Calculated properties

| Compound | Theory | Remark | Substitutional niobium energy relative to the most stable niobium state there [eV] | Energy of substitutional Nb paired with an Ru-site vacancy, relative to the lowest-energy Nb state there [eV] |
|---|---|---|---|---|
| Nb diffusion in bulk hcp Ru | DFT (r2SCAN) | this method missed its lab check | 0.00 | 2.68 |